Computed values

Compound & Symmetry & Case & Functional & Result \\
\hline
HfNi$_{6}$Si$_{4}$ & R$\bar{3}$m, No. 166 & (01$\bar{1}$2) facet & r²SCAN & specific surface energy 1.85 J m-2 \\
Pr$_{2}$CdSi$_{2}$ & P4/mbm, No. 127 & (310) facet & r²SCAN & workfunction 3.40 eV \\
nickel(II) selenate & Cmcm, No. 63 & neutral missing nickel atom, Ni-rich & r²SCAN & E$_{form}$ 5.13 eV \\
BaP$_{3}$ & C2/m, No. 12 & - & r²SCAN & cell volume per atom 25.2 Å^3/atom \\
LiMgPdGa & F$\bar{4}$3m, No. 216 & (111) facet & RPBE & RPBE adsorption energy of H 0.01 eV; RPBE adsorption energy of OOH 2.52 eV; ΔE(*H) − ΔE(*OOH) (GGA-RPBE) -2.51 eV \\
HgIn$_{4}$P$_{4}$S & R3m, No. 160 & - & r²SCAN & modulus of elasticity in shear 30 GPa; Young's modulus of elasticity 79 GPa \\
Ca$_{2}$In$_{2}$O$_{5}$ & Pnma, No. 62 & - & HSE06 & electron Fermi-surface complexity factor calculated with the HSE06 hybrid functional 1; m$_{e}$* (HSE06, lightest direction) 0.36 mₑ; maximum eigenvalue of the electron effective mass tensor at the HSE06 level 0.40 mₑ; minimum same-k energy spacing from the lowest conduction band to the next near the conduction band minimum in HSE06 0.72 eV; assured n-type complexity factor calculated with the HSE06 hybrid functional 1; assured DOS mass m$_{d}$* for electrons from HSE06 0.37 mₑ \\
Cu$_{4}$TiS$_{4}$ & I$\bar{4}$2m, No. 121 & (001) facet & r²SCAN & specific surface energy 0.35 J m-2 \\
ZrMoMn & Imma, No. 74 & (110) facet & r²SCAN & specific surface energy 2.43 J m-2 \\
iridarsenite (iridium diarsenide) & - & - & r2SCAN+rVV10 & modulus of elasticity in shear 113 GPa; Young's modulus of elasticity 279 GPa \\
SrPbGeO$_{4}$ & P2$_{1}$2$_{1}$2$_{1}$, No. 19 & - & HSE06 & calculated direct band gap 4.84 eV; calculated SOC-corrected band gap 4.49 eV \\
ScNb2B6 & P6/mmm & - & r2SCAN+rVV10 & cell volume per atom 9.4 Å^3/atom \\
silver gallium ditelluride & I$\bar{4}$2d, No. 122 & (110) facet & HSE06, as a correction to r2SCAN+rVV10 & ionisation energy calculated with HSE06 5.35 eV; hybrid-functional (HSE06) electron affinity at the most stable facet 3.96 eV \\
chalcopyrite lithium aluminum ditelluride & - & - & r²SCAN & ρ 3.98 g/cm³; formation energy with respect to competing phases -57 meV atom⁻¹; atomization energy per atom 3.28 eV atom⁻¹ \\
ZrPdAs & Pmmn, No. 59 & - & r²SCAN & formation enthalpy -0.99 eV atom⁻¹ \\
LaY$_{3}$Sc$_{4}$O$_{12}$ & Pm, No. 6 & - & HSE06 & calculated VBM–CBM gap 6.14 eV \\